indium gallium zinc oxide (InGaZnO$_{4}$) in P2/m, complex formed by nitrogen incorporated on the oxygen sublattice and a missing zinc atom, ordered cations, on the O site with 3 In + 1 Zn neighbours (mean 2.12 Å), after electron capture on the O site with 2 Ga + 2 Zn neighbours (mean 1.99 Å), spin 0 μB at +3 and 1 μB at +2; r²SCAN (remark: it has rearranged away from the named sites; the same atoms are lower as another defect; such barriers missed their lab check, and real ones can be far lower); classical capture barrier from the configuration-coordinate curves (hole capture at charge +2) 0.07 eV
Si0.5Ge0.5(100)-(2×1), with one Cl on each dimer atom, surface Si atom (bonded to Si and 3 Ge, and to N of the adsorbate; 2.8 Å below the adsorbate-free surface's top heavy atom) beside intact adsorbed NH3, coverage 0.82 per nm²; r2SCAN+rVV10 (remark: one random arrangement of the alloy); bond length Si-Si 2.36 Å; shortest bond length Si-Ge 2.41 Å; longest bond length Si-Ge 2.62 Å; bond length Si-N (to the adsorbate) 2.08 Å
α-quartz silicon dioxide in P3$_{2}$21, complex formed by gallium incorporated on the silicon sublattice and zirconium incorporated on the silicon sublattice, total magnetic moment 2 μB for q = +1 and 1 μB for q = 0, metastable configuration at q = 0; DD-r2SCAN (remark: it has rearranged away from the named sites; the same atoms are lower as another defect; the carrier changes its orbital on the way; one vibration describes it poorly; such barriers missed their lab check, and real ones can be far lower); Marcus capture barrier (hole capture at charge 0) 0.00 eV
C in Fd-3m, vacancy of C next to a vacancy of C, charge -1, spin 1/2, about Cs symmetry, nucleus: C with 4 C at 1.54 to 1.55 Å, 2.46 Å from the atom with the most spin, mean of 2 alike; HSE (remark: may be spin-contaminated); principal ¹³C hyperfine value (smallest in size) 23.0 MHz; principal ¹³C hyperfine value (middle in size) 23.4 MHz; principal ¹³C hyperfine value (largest in size) 33.4 MHz; core-polarization part of the isotropic ¹³C hyperfine coupling -3.08 MHz
zinc-blende GaAs in F-43m, C on As's site next to a vacancy of As, charge 0, C1 symmetry, local vibrational mode: the 3rd highest of 3, mainly a stretch of Ga-C; r²SCAN; harmonic wavenumber 514 cm-1; harmonic wavenumber (64-site cell, one k-point) 509 cm-1; harmonic wavenumber (¹³C in place of ¹²C at the defect's C) 496 cm-1
Si$_{3}$Ge (P-4m2) doped with zinc to 7.5×10²⁰ cm⁻³ (2.08% of the silicon sites), ordered alloy, periodic neutral dopants, site beside 2 Si and 2 Ge, undoped r2SCAN lattice, site symmetry mm2, no SOC; HSE06 on r2SCAN geometries (remark: this method missed its lab check; another form is close in energy, and other methods may prefer it); computed change in the band gap (undoped host with as many holes in jellium) -0.019 eV; optical effective mass (undoped host with as many holes in jellium) 0.371 m_e; unscreened plasma energy (undoped host with as many holes in jellium) 2.37 eV
amorphous In-Ga-Zn oxide (In:Ga:Zn = 10:1:1), O atom (bonded to 3 In and 1 Zn; 4.00 Å from the defect) at an O vacancy holding two H (charge 0; as two H on metals; the missing O was bonded to 3 In and 1 Ga; nearest metals Ga at 1.8 Å, In at 2.3 Å, In at 2.4 Å, In at 2.5 Å and In at 3.6 Å); LAK on r2SCAN geometries (remark: such values missed their lab check; a learned potential made the glass; includes a lasting rearrangement of the glass; the sign means little, as η is near 1); quadrupole coupling C_Q of ¹⁷O -1.78 MHz
anatase titania, chromium incorporated on the titanium sublattice, charge +2, spin 1, about Cs symmetry, nucleus: Cr with 6 O at 1.62 to 2.06 Å, part of the defect and with the most spin; DD-PBE0 on HSE06 geometries (remark: transition-metal guests' couplings missed their lab check; a lower, rearranged state exists; the ground state is unsure; the orbital term is left out, and may be large); isotropic ⁵³Cr hyperfine coupling a 16.5 MHz; axial ⁵³Cr hyperfine coupling b (A∥ = a + 2b) 13.9 MHz
gaseous MnCp(CO)2(NH3)⁺, doublet, cation of: amminedicarbonyl(cyclopentadienyl)manganese; PBE0-D3(BJ)//ωB97X-D3(BJ); electronic energy of the sextet relative to the doublet 0.61 eV
dissociation of adsorbed HCHO into adsorbed HCO and H on Ru(0001) with 1.3 preadsorbed ethylbenzene molecules per nm², 1.59 nm² cell, PhEt: ethylbenzene; r2SCAN+rVV10//rev-vdW-DF2 (remark: not checked against measurements; an adsorbed state may be short-lived); reaction energy (each species adsorbed separately) -0.44 eV
iron cluster (n = 5) on a monolayer MoTe$_{2}$ support, lowest-lying isomer found, unreacted with the support; rev-vdW-DF2 (remark: the same calculation in r2SCAN+rVV10 missed its lab check; an atom lies within the surface; includes the cost of raising sunken adatoms to the surface; rests on an intact structure that is metastable against reacting with the surface); energy to detach one atom as an isolated adatom -0.34 eV
HfZrO4 in Pc, Mg on Hf's site next to interstitial H, net spin 1 μB at charge 0 and 0 μB at charge -1, in a metastable form at charge -1; r2SCAN + one-dimensional multiphonon theory with HSE06 coupling (remark: one charge is never the lowest (negative U); the host also self-traps holes; from an extrapolated curve; near or past the s-wave limit, so it only shows fast capture; such values missed their lab check badly, and real capture can be far faster); direct multiphonon capture cross-section at 300 K (hole capture at charge -1) 1e-14 cm²
p(2×2) asymmetric-dimer reconstruction of clean Ge(100), C atom (bonded to 3 H and O) of intact adsorbed SiMe3(OMe), surface coverage 0.78 nm⁻²; r2SCAN ΔSCF on r2SCAN+rVV10 geometries (remark: not checked against measurements); core-level C 1s binding-energy shift (relative to C bonded to 3 H and O in gaseous SiMe3(OMe)) -0.62 eV; initial-state part of the C 1s shift (relative to C bonded to 3 H and O in gaseous SiMe3(OMe)) 1.46 eV; final-state (screening) part of the C 1s shift (relative to C bonded to 3 H and O in gaseous SiMe3(OMe)) -2.08 eV
the aqueous cleavage of the Ge-O bond of Ge(OH)3-OSiH3 (a cluster model of SiGe's oxide) by water, 4 further explicit waters, in pure water, associative path; r2SCAN-D4/SMD//B3LYP-D4 (remark: this method missed its lab check; in ωB97M-V/SMD it lies below a neighboring minimum, so is no barrier from that side); Gibbs energy of the first transition state relative to the separated reactants (Ge-O forms, 25 °C) 26.0 kJ/mol; Gibbs energy of the second transition state relative to the separated reactants (2 H transfers, 25 °C) 29.7 kJ/mol; Gibbs energy of the third transition state relative to the separated reactants (H transfer, 25 °C) 33.6 kJ/mol; Gibbs energy of the fourth transition state relative to the separated reactants (Ge-O breaks, 25 °C) 32.3 kJ/mol
H atom on Si-terminated IrSi(011) with axes b < a < c and an existing H coverage of 10.2 nm⁻², cell cross-section 1.57 nm^2; rev-vdW-DF2 (remark: this method missed its lab check on clean surfaces); formation energy (against H2(g)) -0.21 eV; change in adsorption energy from the clean surface (positive if weaker) 0.15 eV
the gas-phase abstraction Ni(dmap)2 + OH → Ni(CH3N(CH2)CH2CH(CH3)O)(dmap) + H2O, dmap: 1-dimethylamino-2-propoxide; r2SCAN-D4//ωB97X-D3(BJ) (ωB97X-V for some structures) (remark: the same calculation in ωB97M-V missed its lab check on activation energies); activation enthalpy at 298 K (from separated reactants, doublet path) -109.2 kJ/mol
bixbyite indium sesquioxide, complex formed by aluminum incorporated on the indium sublattice and silicon incorporated on the indium sublattice, charge +1, C1 symmetry, local vibrational mode: the 2nd highest of 8 found about its light atoms, mainly a stretch of O-Si; r²SCAN (remark: its lab check passed, but had no case like this; the structure may be metastable in r2SCAN; the defect has a further local mode, which wasn't calculated); harmonic wavenumber 780 cm-1; harmonic wavenumber (³⁰Si in place of ²⁸Si at the defect's Si) 774 cm-1
wurtzite gallium(III) nitride, complex formed by iron incorporated on the gallium sublattice and interstitial beryllium, charge +1, spin 2, about Cs symmetry, nucleus: Ga with 4 N at 1.92 to 1.96 Å, 3.15 Å from the atom with the most spin, mean of 2 alike; r2SCAN on HSE06 geometries (remark: the isotropic part lacks core polarization; in a test radical the isotropic part was over 25% off the all-electron value); isotropic ⁶⁹Ga hyperfine coupling a 12.9 MHz; axial ⁶⁹Ga hyperfine coupling b (A∥ = a + 2b) 1.27 MHz
Ga-Zn-O in the amorphous phase (Ga:Zn at. ratio 1:2), O atom (bonded to 4 Zn; 2.87 Å from the defect) at interstitial H (charge -1; as a hydroxyl; nearest metals Zn at 2.5 Å, Zn at 2.6 Å, Ga at 2.7 Å, Zn at 2.7 Å and Ga at 2.7 Å); r²SCAN (remark: not checked against measurements; a learned potential made the glass; metals trap two of the electrons, and in HSE06 such forms are almost never as stable as charge +1; includes a lasting rearrangement of the glass; without the cell's charged background, about 0.2 eV higher per unit of positive charge; with the core hole its sign may differ); initial-state O 1s binding-energy shift (relative to its element's mean in the defect-free film) -0.03 eV; initial-state O 1s binding-energy shift (relative to the same atom without the defect) 0.29 eV
Ti diffusion in bulk Cu; r2SCAN+rVV10 (remark: the same calculation in r2SCAN missed its lab check); migration barrier of the pair of substitutional Ti and a vacancy on Cu sites 0.75 eV
adsorbate-free Pt(111) surface, ordered monolayer of the carboxylic acid C8H8O2 (R-COOH → RCOO* + ½ H2, R = benzyl), surface density 5 molecules per nm², 2 in each cell; BEEF-vdW on rev-vdW-DF2 geometries (remark: not checked against measurements); reaction energy per molecule (from the uncoated surface and the gas, negative if favourable) 0.09 eV; work function of the uncoated surface 5.92 eV
AlI(ads) on (Al,Ir)-terminated IrAl(110) with Cl preadsorbed at 7.8 nm⁻², cell cross-section 1.02 nm^2; optB88-vdW//rev-vdW-DF2 (remark: the same calculation in rev-vdW-DF2 missed its lab check on clean surfaces; the layer rearranges into a higher form than its reference, and a lower one may exist); adsorption energy (negative if bound) -3.15 eV; change in adsorption energy from the clean surface (positive if weaker) 0.18 eV
4H-SiC in P63mc, Pt on Si's site, 4H polytype, charge +1, spin 1/2, on the hexagonal site of Si, about Cs symmetry, nucleus: Si with 4 C at 1.87 to 1.88 Å, 3.14 Å from the atom with the most spin, mean of 2 alike; r2SCAN on HSE06 geometries; net spin on the atom (in its Voronoi cell) 0.020 electrons
In-Ga-O in the amorphous phase (In:Ga at. ratio 1:2), Ga atom (bonded to 6 O; 3.99 Å from the defect) at interstitial H (charge -1; as H on metal; nearest metals Ga at 1.5 Å, Ga at 1.9 Å, Ga at 2.8 Å, In at 3.0 Å and Ga at 3.1 Å); LAK on r2SCAN geometries (remark: such values missed their lab check; a learned potential made the glass; usually not the lowest form at this charge); quadrupole coupling C_Q of ⁷¹Ga -23.9 MHz